According to rev-vdW-DF2, the band of the C-H stretch of CH3 bonded to N (mixed with the symmetric C-H stretch of CH2 bonded to C and N; the 4th highest in wavenumber of 4 such; 2 modes per cell) at the reacting site after the step N-H* + Hf(NEtMe)4 → N-Hf(NEtMe)3* + HNEtMe on β-Si₃N₄(0001) with NH₂ and NH coverages of 6.0 and 6.0 nm⁻² (1.5 nm² supercell) (remark: the product may have lower forms) has a bond length averaged over the stretching bonds of 1.114 angstrom.

According to r2SCAN molecular dynamics, one impact of a neutral 50 eV Ar atom on bare monoclinic HfO₂(1̄11) slab (incident along the normal, aimed at a point 0.1 Å from the middle of the widest gap between the top atoms, on a line that passes 0.30 Å from O 2.0 Å below the top and 1.78 Å from Hf 1.5 Å below the top, slab at 0 K, depths below the host's highest atom, negative above it) (remark: one trajectory, not a mean) has a distance of the incident particle from the nearest target atom 24.8 fs into the simulation of 1.42 angstrom, a distance of the incident particle from the nearest target atom 29.8 fs into the simulation of 1.54 angstrom, a distance of the incident particle from the nearest target atom 72.3 fs into the simulation of 2.35 angstrom, a distance of the incident particle from the nearest target atom 146.2 fs into the simulation of 2.41 angstrom, a distance of the incident particle from the nearest target atom 188.6 fs into the simulation of 2.20 angstrom and a distance of the incident particle from the nearest target atom 272.8 fs into the simulation of 2.29 angstrom.

According to r2SCAN+rVV10, the etch step *Ga + *OH + HF(g) + NH3(g) → *Ga-F + H2O(g) + NH3(g) (HF turning OH into H2O, with NH3 as the proton's relay, with its F going to Ga) on amorphous InGaZnO4 with 6.9 OH per nm² (1.16 nm² cell) (remark: one patch of a glass that a learned potential made; the saddle covers only a later part of the step; the surface is metastable, as it has a lower form) has a change in activation energy on including zero-point energy, with the barrier taken from the path's initial configuration of -0.10 eV and a change in zero-point energy from the separated reactants to the transition state of 0.16 eV.

At the B2GP-PLYP-D3(BJ)//ωB97X-D3(BJ) level, the gas-phase dissociative electron attachment e⁻ + CF3OH → CF2OH⁻ + F (parent molecule: trifluoromethanol) (remark: not checked against measurements) shows a thermochemical onset at 0 K of 4.09 eV.

According to transition-state theory on optB88-vdW//r2SCAN+rVV10, the reaction [C4H9O3P]H* + Ru(EtCp)2 → [C4H9O3P]Ru(EtCp)* + EtCpH (Ru(EtCp)2 = bis(ethylcyclopentadienyl)ruthenium) at a full inhibitor layer of butylphosphonic acid (bound by BuPO3H2 + OH* → PC4H10O3* + H2O; 5.4 per nm²) on amorphous Al₂O₃ with 7.2 OH/nm² (surface cell area 1.11 nm², p = 10 Pa) (remark: not checked against measurements; an unconfirmed saddle; one patch of a glass that a learned potential made; the reference layer relaxed to a lower form; the separated products may be too high; the slab has a lower form; with estimated vibrations) has a log10 of the net rate per site in s⁻¹ at 150 °C, ignoring competing reactions of -31.2, a log10 of the net rate per site in s⁻¹ at 250 °C, ignoring competing reactions of -25.7 and a log10 of the net rate per site in s⁻¹ at 350 °C, ignoring competing reactions of -22.0.

At the r2SCAN+rVV10 level, the reaction Hf(MeCp)2Me2 → Hf(MeCp)Me2* + MeCp* (Hf(MeCp)2Me2 = dimethylbis(methylcyclopentadienyl)hafnium) on clean (111) facet of Pt (1.07 nm² surface unit cell) (remark: not checked against measurements; its electronic state is in doubt) shows a reaction energy from the separated reactants to the adsorbed products, with the surface annealed of -4.16 eV.

At the PBEsol level, Pca2₁ HfO₂ with 6.25% Gd on cation sites, compensated by vacancies on 1.56% of O sites ((001) film with εxx = εyy = -3% in the film plane, one quasirandom Hf₃₀Gd₂O₆₃ supercell, monodomain, index 1 for the long axis, index 3 for the polarization direction relative to fluorite) (remark: not checked against measurements; functionals disagree widely) shows an e33 of -0.59 C/m².

According to HISS, Pt on Si's site next to interstitial Na in diamond cubic Si (Fd-3m) (net spin 0 μB at charge +1 and 1 μB at charge 0) (remark: the spin is unsure) has a mass-weighted structural difference ΔQ = (Σ mi ΔR_i²)^½ between charge states +1 and 0 of 2.76 amu^½ Å and a max. atomic displacement, +1/0 of 0.19 angstrom.

According to HSE06, Si_N in ordered Sc₀.₁₂₅Al₀.₈₇₅N (Cm) (alloy with ordered site occupancy, 2a crystallographic site with 4 adjacent aluminum atoms, 1.94 Å away on average) (remark: an unsure finite-size correction; the host's gap may be too narrow; not checked against measurements) has a (5+/1+) transition level above the valence band of 1.81 eV and a (5+/1+) transition level below the conduction band of 3.56 eV.

According to r2SCAN, V_Al in Al₃Os₂ (I4/mmm) (remark: not checked against measurements; uses lower magnetic states in which it wasn't relaxed) has a saddle-point volume minus initial-state volume for a jump along c of 7.7 Å³, an attempt frequency ν* along the c axis (Vineyard) of 2.8 THz and a modulus of the saddle-point imaginary phonon frequency for c-axis migration of 4.8 THz.

At the r2SCAN level, the Ir adatom on fcc Ir(331) (in a larger cell of 180 sites, ideal cut) (remark: this method missed its lab check; may include the magnetism of the slab's underside; uses lower magnetic states in which it wasn't relaxed) shows a hopping barrier along [1̄10] of 1.07 eV and a migration energy perpendicular to [1̄10] of 1.52 eV.

At the RPBE on rescaled rev-vdW-DF2 geometries level, substitutional Zn at a site 5.2 Å below the Rh(110) surface (remark: the same calculation in rev-vdW-DF2 missed its lab check on pure metals) shows a formation energy of substitutional Zn on the Rh site (referenced to the elemental solids) of -0.51 eV.

According to transition-state theory on rev-vdW-DF2//r2SCAN+rVV10, dichlorobis(cyclopentadienyl)hafnium adsorbed on clean (110) facet of W (1.13 nm² surface unit cell) (remark: this method missed its lab check on desorption; the adsorbed molecule has a nearly broken bond) has an activation energy of non-dissociative desorption at 250 °C (Arrhenius) of 2.04 eV, a log10(k_des/s⁻¹) for molecular desorption at 150 °C of -5.5, a log10(k_des/s⁻¹) for molecular desorption at 250 °C of -0.9, a log10(k_des/s⁻¹) for molecular desorption at 350 °C of 2.3 and a log10(k_des/s⁻¹) for molecular desorption at 450 °C of 4.5.

According to optB88-vdW on rev-vdW-DF2 geometries, an ordered monolayer of the carboxylic acid C5H10O2 (R-COOH → RCOO* + ½ H2, R = butyl) on clean Ru(0001) single-crystal surface (surface density 5.29 molecules per nm², 1 in each cell) (remark: not checked against measurements) has a per-molecule reaction energy ΔEr (from the uncoated surface and gaseous reactant, ΔEr < 0 favorable) of -1.78 eV.

According to r2SCAN, a Si dangling bond (backed by two C and one N) near the interface of nitrided SiO2 on 4H-SiC(11-20) (0.6 Å into the 4H-SiC from interface 2, total charge 0, reaction: Si• + H2O → Si-OH + H) (remark: one path at one site in one model; the bonds that change differ from those named; an end point may not be fully relaxed; not checked against measurements) has a transition-state energy relative to the isolated neutral dangling bond and gas-phase H₂O of 0.64 eV and a ΔEFS vs. DB⁰ + H₂O(g) of -0.14 eV.

According to r2SCAN+rVV10, tetragonal (P42/nmc) HfO2 with Ca on 3.12% of the cation sites and compensating vacancies on 1.56% of the O sites (clamped to the polar phase's (001) plane at -3% biaxial strain, in its own lowest orientation, one quasi-random Hf31CaO63 cell) has a crystallographic density of 10.580 g/cm³ and an effective polar phonon frequency ω_eff of 173 cm^-1.

According to r2SCAN, Au at the fcc Cu Σ5 (210)[001] symmetric tilt GB (on a Cu site at a distance of 2.6 Å from the grain boundary plane, 1 solute atom per 0.86 nm² of boundary) (remark: this method missed its lab check) has a segregation energy relative to a substitutional site in bulk Cu (negative = favorable segregation) of -0.06 eV.

According to HSE06-D3(BJ)//r2SCAN+rVV10, the reaction HfCl3* → HfCl2* + Cl* (further dissociation; following HfCl4 → HfCl3* + Cl*; the grafted Hf is bonded to two Ge of the surface) on Ge(100)-p(2×2) with tilted dimers and no adsorbates (surface cell area 1.28 nm²) (remark: not checked against measurements; other bonds change too) has a net energy change on reaction, ΔE of 0.32 eV.

At the a collision-limit estimate on r2SCAN-D4//PBE0-D3(BJ) level, the gas-phase reaction TeHCl → TeH + Cl (remark: not checked against measurements; spin-orbit coupling is treated only roughly) shows a maximum possible log10 k∞ at 200 °C, k∞ in s⁻¹ of -11.8, a maximum possible log10 k∞ at 300 °C, k∞ in s⁻¹ of -7.1 and a maximum possible log10 k∞ at 400 °C, k∞ in s⁻¹ of -3.7.

According to DD-r2SCAN, Pt_Zr in monoclinic ZrO₂ (most favourable atomic arrangement for each defect charge) (remark: the supercell may bias an open shell's anisotropy; not checked against measurements) has a change in formation energy per unit tensile biaxial strain in the (001) plane for charge state +1 with the Fermi level at the valence band maximum of 143 meV/% and a formation energy change per unit tensile strain under [100] uniaxial stress, q = +1, EF at the valence band maximum of 11 meV/%.

At the r2SCAN+rVV10 level, the reaction Si-C + NH3 → Si-NH2 + H-C of one molecule with one Si-C bond in hydrogenated amorphous silicon-carbon alloy (a-SiC:H) with 42 at.% H (model composition Si₄₀C₄₄H₆₀) (at one typical 1.91 Å bond of the attacked SiC4 unit, leaving-group C attached to 1 H and 3 Si, its other bonds at 107°, 111° and 115° to this one) (remark: barely checked against measurements; the glass is a bond-switching model; probably about 0.2 eV too low, to judge by coupled cluster on molecules) shows a TS energy (relative to the isolated molecule and bare glass) of 3.84 eV and an energy barrier relative to the most stable pre-reaction complex at the bond of 1.96 eV.

At the r2SCAN level, diffusion of interstitial F in zincblende GaAs (path: the lowest for long-range travel, charge -1) (remark: this method missed its lab check) shows a minimum eigenvalue of ΔPij = Pij(saddle) − ⟨Pij(ground state)⟩, averaged over orientations, P being the elastic dipole tensor (positive for expansion) of -4.8 eV, an intermediate principal value of the saddle-point elastic dipole tensor relative to the orientation-averaged ground state (positive = expansive) of 3.0 eV and a maximum eigenvalue of the elastic dipole difference P_saddle − ⟨Pgs⟩, with ⟨ ⟩ the average over orientations (positive = expansive) of 3.0 eV.

At the rev-vdW-DF2 level, an interstitial selenium atom inside an isolated WSe₂ monolayer (2H polytype) with both in-plane lattice constants reduced by 2% (remark: the same atoms are lower as another defect; not checked against measurements) shows a binding energy of the free neutral atom to the sheet (positive if bound) of -4.08 eV.

At the r2SCAN+rVV10 level, the band of the symmetric N-H stretch of weakly hydrogen-bonded NH2 bonded to Si (the lower in wavenumber of 2 such; 4 modes per cell) on alpha-cristobalite SiO₂ (101) surface carrying 4.9 × 10¹⁴ NH₂/cm² (1.6 nm² supercell) (remark: not checked against measurements; one of several forms of this termination) shows an absolute IR intensity A per cell (E-field perpendicular to the surface) of 18 km/mol.

According to r2SCAN, an isolated 1.24 nm thick (100) slab of CoSi₂ (Fm3̄m) (9-atomic-layer slab, Si termination on both surfaces, ordered Cl overlayer adsorbed on the upper one at a coverage of 7.1 atoms/nm²) has a Cl height above the topmost atom of the film of 2.04 angstrom and a minimum distance between adsorbed Cl and its nearest Si neighbor of 2.09 angstrom.

At the HSE06 on r2SCAN+rVV10 geometries level, P21/c HfO₂ with 6.25% of the cations replaced by In, charge-balanced by O vacancies at 1.56% site concentration (Hf₃₀In₂O₆₃ SQS supercell, one configuration, matched to the polar phase's (001) plane at +2% biaxial strain, own lowest-energy orientation) (remark: not checked against measurements) shows a calculated energy band gap (counting any defect levels) of 4.96 eV.

At the ωB97M-V//ωB97X-D3(BJ) level, the gas-phase dissociation GeF2(OH)2⁺ → GeF(OH)2 + F⁺ (remark: not checked against measurements) shows a dissociation energy at 0 K of 10.80 eV.

According to ωB97M-V//ωB97X-D3(BJ), the gas-phase dissociative electron attachment e⁻ + YHCl2 → YCl2⁻ + H (remark: not checked against measurements) has a thermochemical onset at 0 K of 1.49 eV.

According to HSE06 on r2SCAN+rVV10 geometries, Yb-doped Pbcn HfO₂ (6.25 cat.% Yb) with compensating O vacancies on 1.56% of O sites (0 GPa, Hf₃₀Yb₂O₆₃ quasirandom supercell, single configuration) (remark: not checked against measurements; 4f levels left out) has a calculated energy band gap (counting any defect levels) of 5.20 eV.

At the harmonic transition-state theory on rev-vdW-DF2 level, the Si₃H₈* + Cl* -> SiH₃SiH₂SiH₂* + HCl* step on the Si-terminated Mo₃Si(110) slab (remark: this method missed its lab check on barriers; an adsorbate has partly split) shows a common logarithm of the rate constant of the back reaction in s⁻¹ per site, at 300 °C and unit coverages of 9.3.

At the transition-state theory on rev-vdW-DF2//r2SCAN+rVV10 (no better than guessing on published processes) level, the initial uptake of tris(dimethylamino)silane after the inhibitor (dimethylamino)trimethylsilane (100 Pa; a full layer wherever it stays) on bare W(110) versus amorphous SiO2 with 4.1 OH per nm² (precursor at 10 Pa) (remark: this method missed its lab check on sticking probabilities; first steps on ideal surfaces, not a film's selectivity; one patch of a glass that a learned potential made; the limits are for a further step that takes 1 s or no time; the slab has a lower form; this approach missed its lab check on selectivity; uptake on SiO2 is rough; uptake on W(110) may be too high) shows a lower limit of log_10[R_uptake(W(110))/R_uptake(SiO₂)] at 150 °C of -2.2, a lower limit of log_10[R_uptake(W(110))/R_uptake(SiO₂)] at 250 °C of -4.4, an upper bound on log10 of the uptake-rate ratio, W(110) to SiO₂, at 150 °C of 8.7 and an upper bound on log10 of the uptake-rate ratio, W(110) to SiO₂, at 250 °C of 6.9.

At the r2SCAN+rVV10 level, the reaction Mo(PhEt)2 → Mo(PhEt)* + PhEt* (Mo(PhEt)2 = bis(ethylbenzene)molybdenum) at a full inhibitor layer of butylphosphonic acid (bound by BuPO3H2 → PC4H10O3* + ½ H2; 5.9 per nm²) on bare Mo(110) (1.54 nm² cell) (remark: not checked against measurements; a structure isn't fully relaxed; a surface atom is drawn up, over an unknown barrier; from a constrained structure, not a true saddle; its electronic state is in doubt) shows an apparent activation energy relative to the separated reactants of 8.50 eV, an Ea from the adsorbed state of 9.02 eV and a ΔETS = ETS(with inhibitor) − ETS(without inhibitor), best site on each surface of 11.76 eV.